Within r²SCAN+rVV10, the reaction Ge-O + HCl → Ge-Cl + H-O of one molecule with one Ge-O bond in GeO2 in non-crystalline form (at one 1.74 Å bond picked as typical, with the attacked Ge bonded to 4 O, and the leaving O to 2 Ge at an angle of 126° to the bond) (remark: this method missed its lab check on reaction energies; a learned potential made the glass; the attacked bond doesn't fully break) is found to have an energy of the product minus that of the free molecule plus the empty glass of 0.55 eV.
Within ωB97M-V//r²SCAN+rVV10, the etch step *Ga + *AsH2 + HBr(g) → *Ga-Br + AsH3(g) (HBr turning AsH2 into AsH3; once the site has reacted with 1 HBr) on OH-on-Ga, H-on-As terminated GaAs(110) at one adsorbate per top atom (1.35 nm² cell) (remark: not checked against measurements; the surface is metastable, as it has a lower form) is found to have an overall reaction energy, separated reactants to separated products of -0.32 eV.
Within rev-vdW-DF2, the elementary step AlCl3* → AlCl2* + Cl* at the Al/Ru-terminated (110) surface of RuAl (remark: this method puts whole depositions too far uphill) is found to have a ΔE_rxn (species adsorbed separately) of 0.00 eV.
Within optB88-vdW//rev-vdW-DF2, adsorbed Al(C2H5)3I → adsorbed Al(C2H5)3 + adsorbed I on θ-CuAl2(101) with Al/Cu termination (remark: this method puts whole depositions too far uphill) is found to have a ΔE_rxn (species adsorbed separately) of -0.34 eV.